First-principles data

(01-12)-oriented Cu$_2$Al$_3$ surface [P-3m1]
functional: r2SCAN
electron work function: 4.6 eV